Calculated properties

With DFT (PBEsol), we obtain for InGaB4As6 (Cm) (uniaxially strained by -1% along [001]) (remark: doubtful: the gap is so narrow that the bands may be crossed or inverted) a calculated minimum direct band gap of 0.284 eV.
With r2SCAN meta-GGA, we obtain for Co3Pt2Al3 (R-3m) a calculated density of 10.11 g/cm³, an avg. NN distance r_NN of 2.483 Å, a cell length a of 4.229 Å, a unit-cell edge length c of 20.61 Å and a ⟨d⟩ from the Al site to its 8 NNs of 2.588 Å.